Within MS1, a (001) slab of intermetallic MoNi2 in #63 (slab thickness = 4.2 Å) is found to have a DOS near E_F (about ±0.2 eV) of 0.921 states/eV per atom. Within PBEsol, a V_P⁰ center (site 3 of 7) in Ga4In4P7As in #1 (32 atoms/cell) is found to have an average outward movement of the atoms coordinating the defect site of -0.260 Å and a greatest distance moved by any host atom of 0.632 Å. Within PET-OMAD-S (machine-learned potential), intermetallic LaScZn2 in #123 is found to have an E_form of -0.4 eV atom⁻¹. Within PBEsol, TaZrSrBaO6 in #216 is found to have a bulk elastic modulus of 179 GPa. A Mg_Zn center (site 1 of 2) in intermetallic SrZn3 in #59 (8.33% Mg doping) was studied in r²SCAN, where its unit-cell edge length a equals 4.371 Å, its b lattice parameter equals 6.918 Å, its c-axis length equals 6.065 Å, its ⟨d_NN⟩ (dopant site, 6-fold coordination) equals 2.707 Å and its relative variation of the volume per atom equals 2.812 %. Within PET-MAD-S 1.6 (machine-learned potential), Bi6Sb3AsSe4 in P1 is found to have a bulk elastic modulus of 32 GPa. The (110) surface of MgZr3Co2 in P4/mmm (8.6 Å film) was studied in HSE06, where its calculated energy band gap equals 0.0 eV. Al4ZrSiO10 in Amm2 was studied in mBJ, where its calculated energy band gap equals 5.9 eV.